Q: What does r2SCAN+rVV10 give for a (001) slab of monoclinic TaTiS4 [P2/m, monoclinic]?
A: The γ_surf is 0.19 J/m2.

Task: estimate the DFT (r2SCAN) result for the (102) surface of Cr3CN2 [P4/mmm].
Answer: γ_surf 1.89 J/m2

Task: estimate the DFT (r2SCAN) result for a (111) slab of cubic Sn2Mg6NH [Fm-3m, cubic].
Answer: γ_surf 0.57 J/m2

Task: estimate the r2SCAN+rVV10 result for the (0001) surface of In3Se4 [R-3m].
Answer: γ_surf 0.14 J/m2